First-principles data

Fe3Si2O8 (P21/c) / HSE06 / calculated least direct gap 1.94 eV / density 4.09 g/cm³ / energy above competing phases 62 meV/atom; vs observed: density 3.967 g/cm³ (laihunite, directly measured, natural mineral)
CuMg2InSe4 (Cm) / r2SCAN / shear modulus 19 GPa / Young's modulus 51 GPa
MnGa₂Se₄ (manganese selenogallate) (I4̄), (100) surface plane / r2SCAN / surface energy 0.5 J/m²
UNiAs2 (P4/nmm) / PBEsol / bulk modulus 134 GPa
SnY₅S₄ (I4/m) / r²SCAN+rVV10 / bulk modulus 87 GPa
Be₁₆OSe₈S₇ (I4̄2m) / r²SCANh / calculated band gap 3.4 eV
GdAgNa₂Br₆ (R3̄) / HSE06 / calculated least direct gap 4.55 eV
Ag3Ni3TeO8 (C2/m) / r2SCAN / bulk modulus 116 GPa
LaTaO₄ (lanthanum orthotantalate) (P4/nbm), (100) surface plane / r2SCAN / surface energy 0.8 J/m²
SnSc₄Te₄ (C2/m) / r2SCAN / density 5.27 g/cm³ / energy above competing phases 20 meV/atom / cohesive energy 4.42 eV/atom / states at Fermi level 0.12 per eV per atom
Zn₃MgO₄ (Pmn2₁) / an optimally tuned hybrid (PBE-based) / tuned share of exact exchange at short range 28.8 % / spread of the Wannier function that it's tuned on 0.95 Å²
GaZn₂AgS₄ (102) surface (I4̄2m) / r²SCAN+rVV10 / surface energy 0.6 J/m²